Computed values

* Ca2SiB2O7 (P-421m), interstitial O: r²SCAN with HSE06 band edges transition level above valence band (-1/-2) 3.12 eV, transition level below conduction band (-1/-2) 4.60 eV
* rock-salt PbTe (Fm-3m), (111) surface, ending in half a plane of Pb over Te, from the bulk band edges: HSE06 electron affinity 3.17 eV [observed: PbTe (Fm-3m): electron affinity 4.6 eV]